AlCo₅In₂ (No. 139); HSE06 hybrid DFT (remark: doubtful: the cell and its end members may not have kept one structure); mixing enthalpy with respect to Im3̄m Co₅Al₃ and Im3̄m Co₅In₃: 56.79 meV/atom